Cu₃BSe₃ (R3c) by r2SCAN meta-GGA -> ΔH_f -0.07 eV per atom
ThO₂ (P4/nmm) by HSE06 hybrid DFT -> ΔH_f -3.80 eV per atom [measured: ThO2 (Fm-3m): formation enthalpy -4.22 eV/atom (298 K)]
NiSr₃ (Pnma) by r2SCAN meta-GGA -> ΔH_f 0.00 eV per atom
PaTaO5 (C2/c) by r2SCAN meta-GGA -> ΔH_f -3.49 eV per atom
V₂CN (P6₃/mmc) by r2SCAN meta-GGA -> ΔH_f -0.83 eV per atom
SrAuSn (P63/mmc) by r2SCAN meta-GGA -> ΔH_f -0.76 eV per atom
GdNa₃F₆ (P2₁/c) by r²SCAN+rVV10 -> ΔH_f -3.50 eV per atom
TaO₂Br (Cmcm) by r2SCAN meta-GGA -> ΔH_f -2.51 eV per atom
V₂SrBa₂O₈ (P3̄) by GGA-PBE -> ΔH_f -2.81 eV per atom
BeGd₂Si₂ (P4/mbm) by r2SCAN meta-GGA -> ΔH_f -0.50 eV per atom
InPt₂Sm (P6₃/mmc) by GGA-PBE -> ΔH_f -0.93 eV per atom
Cs2NaSe2 (I4/mmm) by GGA-PBE -> ΔH_f -1.01 eV per atom
orthorhombic ScLaO₃ (Pnma) by GGA-PBE -> ΔH_f -3.51 eV per atom
SnCeF₇ (P2₁) by r²SCAN+U -> ΔH_f -3.51 eV per atom
HgAgLaAs₂ (P3m1) by r²SCAN+rVV10 -> ΔH_f -0.70 eV per atom
VCaNaO₄ (Cmcm) by r2SCAN meta-GGA -> ΔH_f -2.84 eV per atom
OsBa₂KO₆ (P2₁/c) by r2SCAN meta-GGA -> ΔH_f -2.13 eV per atom
Al₃GaN₄ (Pmn2₁) by r2SCAN meta-GGA -> ΔH_f -1.39 eV per atom
TaAgF₆ (P4₂/mcm) by r2SCAN meta-GGA -> ΔH_f -2.97 eV per atom
Co₃Mn₂CeP₃ (Cmcm) by GGA-PBE -> ΔH_f -0.75 eV per atom
Pb₂Li₁₀O₇ (C2/m) by r2SCAN meta-GGA -> ΔH_f -1.80 eV per atom
RhTeI (C2/m) by r²SCAN+D3 -> ΔH_f -0.42 eV per atom
AuPSe (R3̄) by r2SCAN meta-GGA -> ΔH_f -0.12 eV per atom
ZnFe (P4/mmm) by r2SCAN meta-GGA -> ΔH_f -0.01 eV per atom